DFT (r2SCAN) gives N on O's site next to a vacancy of O in θ-Al2O3 (C2/m) (remark: a lower state of N_O–v_O(+2) may be missing) an ε(3+/2+) − E_v of -0.76 eV and an ε(2+/1+) − E_v of 0.46 eV.
hybrid DFT (HSE06) gives C_Si-S_C in 4H-CSi (remark: C_Si–S_C(+2) can rearrange into a lower defect; C_Si–S_C can rearrange into a lower defect) a binding energy of the complex (positive means attraction) for p-type limit, E_F = E_v of 0.82 eV.
DFT (r2SCAN) gives a (10-14)-oriented ordered Hf0.5Ti0.5N surface (R-3m, no. 166) (outermost layer HfTiN2, subsurface HfTiN2) an isotropic surface stress f (tensile positive) of 4.3 N/m.
DFT (r2SCAN) predicts that the neutral Vac_O defect in Ca10O26P6 (P-3, no. 147) (O-rich growth conditions, 2c site at fractional coordinates (0, 0, 0.11)) has an energy of formation with atoms fixed at their unrelaxed positions of 1.93 eV and a change in total magnetization of 0.0 μ_B.
r²SCAN with HSE06 band edges gives the S_N defect in c-N4Zr3 (I-43d, no. 220) an ε(1+/0) − E_v of 1.56 eV and an E_c − ε(1+/0) of 0.00 eV.
r²SCAN+rVV10 predicts that the (111) surface of Cu2SO4 (Fddd) (ending in Cu over O, from the bulk band edges) has an ionization potential of 5.1 eV.
r²SCAN with HSE06 band edges predicts that the Be_i defect in wurtzite BeTe (in the growth environment that most promotes this defect) has an E_form (E_F at midgap) of 3.83 eV.
hybrid DFT (HSE06) predicts that Ga_Ti-Vac_O in rutile O2Ti (remark: sensitive to the host's soft mode) has a binding energy of the complex (positive means attraction) for Ga_Ti⁰ + Vac_O²⁺ ⇌ (Ga_Ti-Vac_O)²⁺ of 0.33 eV, a binding energy of the complex (positive means attraction) for Ga_Ti¹⁻ + Vac_O²⁺ ⇌ (Ga_Ti-Vac_O)¹⁺ of 0.29 eV and a binding energy of the complex (positive means attraction) for Ga_Ti¹⁻ + Vac_O¹⁺ ⇌ (Ga_Ti-Vac_O)⁰ of 0.18 eV.